DFT results

Y4SnS2 (Cmcm) by r2SCAN → formation energy -1.60 eV atom⁻¹
Hf5Ge4 (Pnma) by r2SCAN → formation energy -0.76 eV atom⁻¹
InV2O5 (Cmcm) by HSE06 → formation energy -2.29 eV atom⁻¹
Ti3Ge (P42/n) by r2SCAN → formation energy -0.50 eV atom⁻¹
strontium gallate (Pnma) by r2SCAN → formation energy -2.35 eV atom⁻¹
Fe4Co8GaSi3 (R-3m) by r2SCAN → formation energy -0.39 eV atom⁻¹
Ti2BN (Cmcm) by r2SCAN → formation energy -1.45 eV atom⁻¹
CuAu-ordered GaAlAs2 (P-4m2) by HSE06 → formation energy -0.53 eV atom⁻¹